Formula	Symmetry	Case	Method	Remark	Result
monoclinic B8Co3Mn5	No. 8	-	r²SCAN	doubtful: the average over energy may be far from the value at the Fermi level itself, and can even change the other way	density of states within about 0.4 eV of the Fermi level 0.450 states/eV per atom
MnNi10	C2/m	+3.6% uniaxial strain along [010]	vdW-DF2	-	density of states within about 0.4 eV of the Fermi level 1.474 states/eV per atom; spin polarisation near the Fermi level -31.25 %; largest spin moment on one atom 2.956 μB
triclinic Se6SnTe2Zr3	No. 1	-	rev-vdW-DF2	-	density of states within about 0.4 eV of the Fermi level 0.302 states/eV per atom
tetragonal CuO4Sn3	No. 99	(001) plane strained biaxially by +2%, remaining dimensions unchanged	r2SCAN+rVV10	-	density of states within about 0.4 eV of the Fermi level 0.224 states/eV per atom; energy relative to the unstrained cell 8.612 meV/atom; mean in-plane stress, positive in tension 4.363 GPa
monoclinic Al4In2N3Sb3	No. 8	fixed In2Al4N3As3 cell	optPBE-vdW	-	density of states within about 0.4 eV of the Fermi level 0.214 states/eV per atom
orthorhombic Mo11W	No. 71	-	vdW-DF-C09	-	density of states within about 0.4 eV of the Fermi level 0.650 states/eV per atom
TaPt4S6Se4	P3m1	-	LAK	-	density of states within about 0.4 eV of the Fermi level 0.179 states/eV per atom
orthorhombic Co7Ni5	No. 25	+3% axial strain along [001] at fixed cross-section	HSE	doubtful: the cell isn't fully relaxed	density of states within about 0.4 eV of the Fermi level 0.315 states/eV per atom; spin polarisation near the Fermi level -29.87 %; largest spin moment on one atom 2.267 μB; energy relative to the unstrained cell -21.00 meV/atom; uniaxial stress, positive in tension 2.950 GPa
MgIrAgIn	F-43m	-	MS2	-	density of states within about 0.4 eV of the Fermi level 0.394 states/eV per atom
triclinic InSbTe4	No. 2	-	r²SCAN	-	density of states within about 0.4 eV of the Fermi level 0.535 states/eV per atom
tetragonal Al3NiPt2	No. 122	-	r²SCAN	-	density of states within about 0.4 eV of the Fermi level 0.532 states/eV per atom; energy relative to the P-4m2 order 8.674 meV/atom
orthorhombic AuRhSb2Ta12	No. 25	(001) plane strained biaxially by +0.8%	HSE	-	density of states within about 0.4 eV of the Fermi level 0.582 states/eV per atom; energy relative to the unstrained cell 3.321 meV/atom; mean in-plane stress, positive in tension 3.623 GPa